First-principles data

α-Al2O3 [R-3c], Pd_Al defect, defect charge -2, electron spin 1/2, point symmetry ~C1 by PBEsol on HSE06 geometries → net unpaired spin on all aluminum atoms combined 0.00 electrons, net unpaired spin on all oxygen atoms combined 0.28 electrons, net unpaired spin on all palladium atoms combined 0.72 electrons
AlN, Si_Al-Ge_Al complex, -1 charge state, S = 1/2, symmetry close to Cs by DD-PBE0 on HSE06 geometries (remark: this charge is never the stable one) → net unpaired spin on all aluminum atoms combined 0.22 electrons, net unpaired spin on all germanium atoms combined 0.44 electrons, net unpaired spin on all nitrogen atoms combined 0.33 electrons, net unpaired spin on all silicon atoms combined 0.01 electrons